First-principles data

[vdW-DF-cx] MnAl (space group Pmma), (100) surface, 21.3 Å film: work function = 4.5 eV
[PBEsol] GaMnV(110) (space group I4mm, no. 107), 12.6 Å film: mean distance to the nearest neighbour = 2.369 Å, distance between the film's outermost nuclei = 11.07 Å, shortest distance between two atoms = 2.173 Å